With DFT (r2SCAN), we obtain for La₄PdSi₃ in Pmm2, #25 a shear modulus G of 25.6 GPa, an elastic modulus (E) of 67.7 GPa, a Poisson's ratio of 0.32, a density of 5.92 g/cm^3, a bulk modulus under hydrostatic loading of 63.6 GPa and a universal anisotropy index A^U of 0.86. Calculations on SrAu₂In₂ in I4/mmm, #139 with DFT (r2SCAN) yield a shear modulus G of 19.6 GPa, an elastic modulus (E) of 53.6 GPa, a Poisson's ratio of 0.37, a density of 9.50 g/cm^3, a bulk modulus under hydrostatic loading of 66.7 GPa and a universal anisotropy index A^U of 0.30. Calculations on Ba₆Ag₅Ge in Immm, #71 with DFT (r2SCAN) yield a shear modulus G of 12.8 GPa, an elastic modulus (E) of 33.1 GPa, a Poisson's ratio of 0.29, a density of 5.87 g/cm^3, a bulk modulus under hydrostatic loading of 26.5 GPa and a universal anisotropy index A^U of 0.11. Calculations on FeSc₂TiO₆ in P1, #1 with r²SCAN+U yield a shear modulus G of 71.5 GPa, an elastic modulus (E) of 190 GPa, a Poisson's ratio of 0.33, a density of 4.32 g/cm^3, a bulk modulus under hydrostatic loading of 179 GPa and a universal anisotropy index A^U of 0.22. Calculations on Ga₄SnSb₂Te in I4̄2m, #121 with r²SCAN+rVV10 yield a shear modulus G of 30.5 GPa, an elastic modulus (E) of 76.3 GPa, a Poisson's ratio of 0.25, a density of 5.51 g/cm^3, a bulk modulus under hydrostatic loading of 50.9 GPa and a universal anisotropy index A^U of 0.46. With r²SCAN+rVV10, we obtain for Cs₂ThCl₆ in P3̄m1, #164 a shear modulus G of 9.2 GPa, an elastic modulus (E) of 23.4 GPa, a Poisson's ratio of 0.28, a density of 4.01 g/cm^3, a bulk modulus under hydrostatic loading of 17.6 GPa and a universal anisotropy index A^U of 0.00. Calculations on ZrTa₂Nb in P4/mmm, #123 with DFT (r2SCAN) yield a shear modulus G of 46.1 GPa, an elastic modulus (E) of 126 GPa, a Poisson's ratio of 0.36, a density of 11.7 g/cm^3, a bulk modulus under hydrostatic loading of 151 GPa and a universal anisotropy index A^U of 0.17. Calculations on La₂GaSn₂ in C2/m, #12 with DFT (r2SCAN) yield a shear modulus G of 33.0 GPa, an elastic modulus (E) of 82.8 GPa, a Poisson's ratio of 0.26, a density of 6.61 g/cm^3, a bulk modulus under hydrostatic loading of 55.0 GPa and a universal anisotropy index A^U of 1.5.